Simulation summary

2H-MoSe2, Ge incorporated on the Mo sublattice, 1 in 8 by optB88-vdW (remark: doubtful: it includes the strain energy of another functional's geometry) -> substitution energy 4.2 eV
rhombohedral IrNi2Sc4 (R-3m) by DFT (PBEsol) (remark: without LO-TO splitting) -> highest zone-center phonon 273 cm⁻¹
monoclinic In5Te6 (C2/m) by DFT (r2SCAN) -> lattice constant a 7.481 Å, lattice constant b 12.94 Å, lattice constant c 7.500 Å
(100) tetragonal Fe8Pt surface (I4/mmm), 8.6 Å film by hybrid DFT (HSE06) (remark: doubtful: it includes the strain energy of another functional's geometry) -> surface energy 2.0 J/m²